First-principles data

DFT-LDA run on In2CTe in R3m, (11-20) surface, 5.9 Å film finished: electron affinity = 4.59 eV
MS2 run on In5GaSe6, 2D sheet (remark: doubtful) finished: electron affinity = 4.29 eV